Calculated properties

Crystal, Case, Functional, Remark, ⟨d⟩ of the stretching bonds [angstrom], "k∥ (Cartesian, interatomic, along the bond) [eV/Å²]"
α-cristobalite SiO2(101) with 4.9 single silanols per nm², "band of the C-H stretch of CH bonded to two C and O (one mode per cell) at the reacting site after the step O-SiMe3* + AlMe2(OiPr) → O-AlMe(OiPr)* + SiMe4 (earlier: SiMe3(NMe2) binds at O-H and loses NMe2 as HNMe2), 1.6 nm² cell", r²SCAN+rVV10, the product may have lower forms, 1.102, 27.1